Computed values

1. Mg3Ir5B2 in Pbam: DFT-r2SCAN ρ_calc 13.20 g/cm³, energy above the convex hull of competing phases 11 meV/atom, E_coh 5.80 eV/atom, electronic density of states at the Fermi level N(EF) 0.30 per eV per atom
2. LiMg₃Ga₈ in P3m1: DFT-r2SCAN ρ_calc 4.84 g/cm³, energy above the convex hull of competing phases 109 meV/atom, E_coh 2.53 eV/atom, electronic density of states at the Fermi level N(EF) 0.36 per eV per atom
3. GaAs: r2SCAN+rVV10 ρ_calc 5.34 g/cm³, energy above the convex hull of competing phases -441 meV/atom, E_coh 3.49 eV/atom [observed: density 5.32 g/cm³ (zincblende, 300 K), cohesive energy 651 kJ/mol (298 K, from formation enthalpies)]
4. Ag₂Al₂TeSe₃ in C2: r2SCAN+rVV10 ρ_calc 5.13 g/cm³, energy above the convex hull of competing phases 26 meV/atom, E_coh 3.67 eV/atom
5. HfCr₄₇C₄₈ in P-62m: DFT-r2SCAN ρ_calc 6.68 g/cm³, energy above the convex hull of competing phases 126 meV/atom, E_coh 5.48 eV/atom, electronic density of states at the Fermi level N(EF) 0.32 per eV per atom
6. BaPtSi₃ in I4mm: DFT-r2SCAN ρ_calc 7.01 g/cm³, energy above the convex hull of competing phases 16 meV/atom, E_coh 4.98 eV/atom, electronic density of states at the Fermi level N(EF) 0.33 per eV per atom
7. Ir₃Al₄ in R-3m: DFT-r2SCAN ρ_calc 10.97 g/cm³, energy above the convex hull of competing phases 49 meV/atom, E_coh 6.03 eV/atom, electronic density of states at the Fermi level N(EF) 0.44 per eV per atom
8. Ag₃SnTe₃ in R-3: r2SCAN+rVV10 ρ_calc 7.27 g/cm³, energy above the convex hull of competing phases 45 meV/atom, E_coh 3.04 eV/atom, electronic density of states at the Fermi level N(EF) 0.25 per eV per atom
9. HeMo₅₄ in P-4m2, nonmagnetic calculation: DFT-r2SCAN ρ_calc 10.13 g/cm³, E_coh 5.43 eV/atom, electronic density of states at the Fermi level N(EF) 0.579 per eV per atom
10. 2H-BaMnO3 in P63/mmc: DFT-r2SCAN ρ_calc 5.88 g/cm³, energy above the convex hull of competing phases -29 meV/atom, E_coh 5.38 eV/atom [observed: BaMnO3 (β, hexagonal, P63/mmc): density 6.11 g/cm³ (X-ray density)]
11. CrSeCl in Pmmn: r2SCAN+rVV10 ρ_calc 4.31 g/cm³, energy above the convex hull of competing phases 21 meV/atom, E_coh 3.75 eV/atom
12. PrB₁₂ in Fm-3m: DFT-r2SCAN ρ_calc 4.10 g/cm³, energy above the convex hull of competing phases 93 meV/atom, electronic density of states at the Fermi level N(EF) 0.07 per eV per atom
13. Ga₂AlAsTe₃ in Pc: r2SCAN+rVV10 ρ_calc 5.23 g/cm³, energy above the convex hull of competing phases 19 meV/atom, E_coh 3.34 eV/atom
14. Hf₃SnN in Cmcm: DFT (LDA) ρ_calc 13.19 g/cm³, energy above the convex hull of competing phases -13 meV/atom, electronic density of states at the Fermi level N(EF) 0.48 per eV per atom
15. La₂MoO₆ in I-42m: DFT-r2SCAN ρ_calc 5.23 g/cm³, energy above the convex hull of competing phases 84 meV/atom, E_coh 6.49 eV/atom
16. Pd₈TlTe₂ in C2/m: DFT-r2SCAN ρ_calc 11.42 g/cm³, energy above the convex hull of competing phases 10 meV/atom, E_coh 3.86 eV/atom, electronic density of states at the Fermi level N(EF) 0.40 per eV per atom